Computed values

DD-r2SCANH with spin-orbit coupling run on ordered Sb₂Se₁.₅S₁.₅ [#26] finished: E_g^dir − E_g (DD-r2SCANH) = 0.10 eV
DD-r2SCANH with spin-orbit coupling run on Y₃BiS₆ [#4] finished: E_g^dir − E_g (DD-r2SCANH) = 0.05 eV
DD-r2SCANH with spin-orbit coupling run on Cd4TeSe2S [I-42m] finished: E_g^dir − E_g (DD-r2SCANH) = 0.00 eV
DD-r2SCANH with spin-orbit coupling run on Ru2SeS3 [P21] finished: E_g^dir − E_g (DD-r2SCANH) = 0.32 eV